ordered SnS1.5Te0.5 (space group Ima2, no. 46), neutral O_{i}, relative to the pure elements, supercell of 24 atoms by r²SCAN => formation enthalpy -1.22 eV
Ga2AlAs2Sb (space group Imm2, no. 44), neutral V_{Ga} (next to 4 As), relative to the pure elements, supercell of 30 atoms by PBEsol (remark: doubtful: it includes the strain energy of another functional's geometry) => formation enthalpy 3.30 eV
ZrPtS2Se2 (space group P3m1), neutral Se-on-S antisite (next to 3 Zr), 24-atom cell, from the pure elements by r2SCAN+D3(BJ) => formation enthalpy 0.47 eV
Ta3Nb4VN8 (space group Cm, no. 8), neutral antisite vanadium on the Nb sublattice (site 4 of 4), relative to the pure elements, supercell of 32 atoms by PBE (remark: doubtful: it includes the strain energy of another functional's geometry) => formation enthalpy 0.26 eV